DFT results

r2SCAN gives Sc2NbGa3 in Cmmm a single-crystal elastic constant C11 of 150 GPa, a single-crystal elastic constant C12 of 63.0 GPa, a single-crystal elastic constant C13 of 87.5 GPa, a single-crystal elastic constant C22 of 162 GPa, a single-crystal elastic constant C23 of 80.8 GPa and a single-crystal elastic constant C33 of 140 GPa.
r2SCAN+U+rVV10 gives pakhomovskyite (Co3(PO4)2·8H2O) a single-crystal elastic constant C46 of -0.7 GPa.